Simulation summary

[LDA] Sb (Pm-3m, cubic): N(E) within ~0.4 eV of EF = 0.492 states/eV per atom
[LAK] hafnium tungsten carbide (HfW3C2) (P6_3/mmc, hexagonal), -1% equibiaxial strain in (0001): N(E) within ~0.4 eV of EF = 0.637 states/eV per atom
[LDA] AsIMo (Pnma, orthorhombic): N(E) within ~0.4 eV of EF = 0.604 states/eV per atom
[revPBE+D3(BJ)] C5Ge2Si5 (Cm, monoclinic), at a pressure of 4 GPa (remark: doubtful: the cells may differ in a second way, such as a distortion that only some of them made, so their differences needn't come from the stated change): N(E) within ~0.4 eV of EF = 0.257 states/eV per atom